Calculated properties

When In3O6Sc (R-3) is calculated with r²SCAN+D3(BJ), the directional harmonic mean hole mass ⟨1/m_h*⟩⁻¹ is 2.139 m_0.